First-principles data

Formula	System	Functional	Remark	Initial-state O 1s core-level binding energy shift relative to the O average in the defect-free film [eV]	Initial-state contribution to the O 1s binding energy shift, referenced to the same atom with no defect present [eV]
non-crystalline InGaZnO4 formed by cooling at 3 kelvin per picosecond	O atom (bonded to 1 In, 2 Ga and 1 Zn; 2.66 Å from the defect) at an O vacancy (charge 0; the missing O was bonded to 1 In, 1 Ga and 1 Zn; nearest metals In at 1.7 Å, Zn at 2.0 Å, Ga at 2.1 Å, Zn at 2.8 Å and Ga at 3.1 Å)	r²SCAN	not checked against measurements; a learned potential made the glass; it may ionize in a larger cell; with the core hole its sign may differ	0.65	0.36